First-principles data

ZnIrSbS2 [Pca21] by r2SCAN+rVV10 => net moment 0.00 μB/atom
Ru₃V [Pm-3m] by GGA-PBEsol => density 11.09 g/cm³, energy above competing phases 75 meV/atom, states at Fermi level 1.12 per eV per atom
WTaNaSi₄O₁₄ [Pc] by r²SCAN => bulk modulus 65 GPa
Sn₂PbPoTe₂ [Pnma] by HSE06 with spin-orbit coupling where it matters, over all directions => mean electron mass 0.20 m_e
NaSc2AsS2 [R-3m] by the study of doping limits (r2SCAN, against HSE06's band edges) => p-type doping limit above the valence-band top -0.12 eV, n-type doping limit below the conduction-band bottom -0.65 eV
BiPb₄In [Amm2] by r²SCAN => net moment 0.00 μB/atom
ScIrB₂O₆ [R-3], temperature: 300 by r²SCAN => lattice thermal conductivity along c at 300 K by the Boltzmann equation in r2SCAN 17.12 W/(m K), ratio of the lattice thermal conductivity to the linear expansion at 300 K in r2SCAN 5.81 MW/m
Al₂AgAsTe₂ [I-4m2] by r2SCAN+rVV10 => shear modulus 21 GPa, Young's modulus 57 GPa
Fe5AlSi4 [P4/mmm], (111) surface, no spin by r²SCAN => surface energy 2.53 J/m2
2H-MoTe2 [P63/mmc] by r²SCAN => shear modulus 21 GPa, Young's modulus 50 GPa
Pb10Hf3Sn7O30 [R3], gap: HSE06, wavelength: 193, period: 100, width: 27, height: 150 by r2SCAN+rVV10 with the gap of HSE06, with independent particles => film's refractive index n at 193 nm 2.21, film's extinction coefficient k at 193 nm 1.19
NbTa₂Ti₄Al₃O₂₀ [Pnc2] by r²SCAN => energy of formation -3.20 eV/atom
W₂MgO₆(100) surface [P4₂/mnm] by r²SCAN => surface energy 1.02 J/m2
LuPr₂CsI₂O₁₂ [P-3] by r2SCAN0 (remark: 4f levels left out) => theoretical least direct gap 6.24 eV
ScTeSe₄ [C2/m] by the Boltzmann equation for a metal (on r2SCAN's electron-phonon coupling, with PBEsol's spin-orbit correction) => mean free path of electrons at 300 K in r2SCAN, with any correction for spin-orbit coupling 3.2 nm, phonon-limited resistivity at 300 K in r2SCAN, with any correction for spin-orbit coupling 115.93 μΩ cm, resistivity at 300 K of a square wire 8 nm wide in r2SCAN, with any correction for spin-orbit coupling 97.3 μΩ cm, Drude lifetime of the electrons at 300 K in r2SCAN, with any correction for spin-orbit coupling 7.9 fs, ratio of the highest to the lowest resistivity by direction 3.14, phonon-limited resistivity at 300 K along the best direction 74.28 μΩ cm
AgCu₃ [P4/nmm] by r2SCAN, from the Fermi surface => mean plasma frequency 8.62 eV
AlMoO3 [R3c], temperature: 300 by HSE => share of the heat-carrying phonons' scattering that is by four-phonon collisions at 300 K by the Boltzmann equation in HSE06 4.9 %, free path beyond which half of the heat is carried at 300 K by the Boltzmann equation in HSE06 49.3 nm
Sc₃As₂Te(10-12) surface [P6₃/mmc] by r²SCAN => work function 2.95 eV
TiSi3C4 [P3m1] by HSE => theoretical least direct gap 2.20 eV, density 3.42 g/cm³, energy above competing phases 262 meV/atom
NbBiO₄ [C2/c] by r2SCAN+rVV10 => shear modulus 56 GPa, Young's modulus 148 GPa
La₂SrBaO₄ [P4/mmm] by r²SCAN => width of the clear window above the lowest plasmon 0.00 eV, width of the hyperbolic range of photon energy 0.00 eV, chroma C* 39, lightness L* 54, redness a* 33, yellowness b* 20
SnGeO₄ [Cmmm] by HSE => net moment 0.00 μB/atom
WTa₃S₈ [Imm2] by r²SCAN => least plasma energy over polarisations 0.49 eV, ratio of the second-greatest to the greatest of the three principal plasma energies 0.87, share of sunlight that a flat surface absorbs 69 %, plasmonic quality −ε1/ε2 at 1064 nm 0.00, reflectance at 1064 nm 11 %, contrast of the reflectance between polarisations at 1064 nm 8 points
Ca2MgTe3 [P2/m], (201) surface by r2SCAN+rVV10 => ionization energy 4.95 eV